First-principles data

Task: estimate the r²SCAN with a full core hole result for an O atom (neighbours Ga at 1.86 Å (which has 5 O), Zn at 1.94 Å (4 O), In at 2.13 Å (5 O); 2.62 Å from the defect) at an O vacancy (charge 0; the missing O was bonded to 2 Ga and 1 Zn; nearest metals Zn at 1.6 Å, Ga at 1.8 Å, Ga at 1.8 Å, Zn at 3.2 Å and In at 3.4 Å) in amorphous InGaZnO4 quenched at 270 K/ps (1 eV broadening applied, energy calibrant: measured ZnO peak) (remark: not checked against measurements; a learned potential made the glass).
Answer: absolute height of the 1st of 3 peaks in the oxygen K-edge absorption spectrum 1.02 Mb, O K-edge XAS peak cross-section (peak 2 of 3) 0.58 Mb and σ_peak (O K-edge XAS, peak 3 of 3) 0.40 Mb